Calculated properties

Formula  Space group  Theory  Formation energy from the elements [eV per atom]
In4GaTe5  #71  DFT (r2SCAN)  -0.4
LuScMn4C4  #22  MACE-MPA-0 (machine-learned potential)  -0.4